DFT results

crystal, symmetry, system, theory, slab thickness between the outermost non-H nuclei [angstrom], smallest separation between two non-hydrogen atoms [angstrom]
zincblende Si0.5Ge0.5, F-43m, "(110) surface plane, 15.7 Å film, hydrogen-capped", DFT (PBEsol), 13.64, 2.382
2H-silicon carbide, P63mc, "(11-20) surface plane, 7.7 Å film, hydrogen-capped", DFT (PBE), 6.146, 1.876
ordered Si0.5Sn0.5, P3m1, "(11-20) surface plane, 8.5 Å film, hydrogen-capped", DFT (PBEsol), 6.322, 2.335
Si (silicon), -, "(110) surface plane, 7.7 Å film, hydrogen-capped", DFT (PBEsol), 5.735, 2.345